beta-BiFeO3 (Pnma) by r2SCAN+rVV10 (remark: not the ground state) => formation energy -1.47 eV per atom
Cu2 Hf1 Se3 (P2_1/m) by HSE06+D3(BJ) => calculated widest gap near the Fermi level 1.150 eV, calculated gap between filled and empty levels 1.150 eV
Zr5Ir3 (P63/mcm) by r2SCAN => lattice constant a 8.041 Å, lattice constant c 5.515 Å
Heusler FeCo2Ga, Ir_Ga defect, 1 out of 8 by PBEsol => density of states within about 0.4 eV of the Fermi level 0.592 states/eV per atom, spin polarisation near the Fermi level -20.00 %, net spin moment of the cell 41.03 μB, largest spin moment on one atom 2.742 μB
Sr2CuP2O8 (C2/m), (001) surface, 12.6 Å film by r2SCAN (remark: not the ground state) => surface energy 0.43 J/m²
beta-MgMoO4, Ru_Mg defect (site 1 of 2), 1 out of 4 by PBEsol+DMFT => largest lasting moment of a d shell in the paramagnet 0.000 μB, largest instantaneous moment of a d shell 1.555 μB
Ag3 Au1 In3 Ni2 Pd6 (Cm) by PBEsol+DMFT => largest lasting moment of a d shell in the paramagnet 0.900 μB, largest instantaneous moment of a d shell 1.051 μB
Ca1 Ni4 Si2 (P4_2/mnm), (001) surface plane, 5.4 Å thick film by PBEsol => surface energy 2.00 J/m²
At1 Hf1 N1, sheet by PBEsol => electron affinity 3.99 eV
Si6 V2 W1 (C222), (001) surface plane, 19.1 Å thick film by r2SCAN+rVV10 (remark: doubtful: it includes the strain energy of another functional's geometry) => surface energy 2.51 J/m²
AsO2, Br substituting for O (site 1 of 3) in a sheet, 1 in 16 by HSEsol (remark: doubtful) => electron affinity 5.58 eV
ordered Al0.125In0.125Ga0.75As0.25Sb0.75 (Cm) by PBEsol => formation energy -0.11 eV per atom